Computed values

LuWO4 [C2/c] by DFT-r2SCAN -> mean distance from Lu to its 8 nearest neighbours 2.318 Å
YLuSc2Ta4O16 [C2] by DFT-r2SCAN -> mean distance from Lu to its 8 nearest neighbours 2.312 Å, mean distance from Y to its 8 nearest neighbours 2.334 Å